{"compound": "CrN", "space_group": "P63/mmc", "system": "(11-20) surface, 6.6 Å film", "method": "r2SCAN meta-GGA", "remark": "doubtful", "magnetic moment [μ_B/atom]": 0.51}
{"compound": "Co1 Cu6 Ni2 Ru5", "space_group": "Amm2", "method": "GGA-PBEsol", "average bond length from Ru to its 12 closest atoms [Å]": 2.576}